{"formula": "Ag₂Cd₂I₃Cl₃", "sg": "No. 8", "xc": "LDA", "energy of mixing from AgCdCl3 and AgCdI3 in the C2/m structure [meV/atom]": 30.75}